Computed values

Q: What does GGA-PBEsol give for AgSbS (C2/m) (at 6 GPa)?
A: The volume per atom is 20 Å³ per atom.

Task: estimate the GGA-PBEsol result for KCaSb (P4/nmm).
Answer: lowest zone-center optical phonon frequency (negative if imaginary) 54.20 cm⁻¹, average ε∞ 6.224 and polarization-averaged long-wavelength refractive index 2.495

Q: What does HISS+SOC give for Hf2Al (I4/mmm)?
A: The calculated energy gap is 0.0 eV.

Task: estimate the HSE03 result for Mg2Sc2Cu (I4/mmm) (uniaxial strain ∥ [100]: -1%).
Answer: calculated energy gap 0.0 eV

Q: What does r²SCAN give for Cs2OsO2Cl4 (C2/m)?
A: The volume per atom is 27 Å³ per atom.

Task: estimate the r²SCAN result for ZrCuIn (P6_3/mmc).
Answer: electronic density of states near the Fermi level (within about 0.2 eV) 0.281 states/eV per atom, direction-averaged Drude plasma frequency 3.110 eV, intraband plasma frequency ωp (E ∥ ab) 3.250 eV, ωp ∥ c 2.810 eV, ρ0λ averaged over transport directions 28.10 10⁻¹⁶ Ω m² and basal-plane ρλ 25.54 10⁻¹⁶ Ω m²

Q: What does DFT-LDA give for CaInSiH (P3m1)?
A: The Voigt–Reuss–Hill shear modulus is 35.99 GPa, the aggregate Young's modulus Y (VRH) is 88.56 GPa, the C11 is 135.1 GPa, the C12 is 45.56 GPa and the C13 is 25.95 GPa.

Q: What does GGA-PBEsol give for CMo2 (P-3m1) (+0.75% biaxial strain in the (10-10) plane)?
A: The volume per atom is 12 Å³ per atom.

Q: What does rev-vdW-DF2 give for Co3Ag2Cu (C2/m) (remark: doubtful: it includes the strain energy of another functional's geometry)?
A: The heat of formation is 0.3 eV/atom.

Task: estimate the SOGGA result for Sc2SeO (R-3m).
Answer: volume per atom 15 Å³ per atom

Task: estimate the r²SCAN result for InAl2N3 (P-3m1) (at a pressure of 3 GPa).
Answer: volumetric strain -1.207 %

Task: estimate the r²SCAN result for ordered Si0.5Ge0.5 (P-6m2).
Answer: volume per atom 21 Å³ per atom